Calculated properties

When LaPd4Ga (Cmmm) is calculated with HSE06 (remark: doubtful: it includes the strain energy of another functional's geometry), the E_f is -1.0 eV atom⁻¹.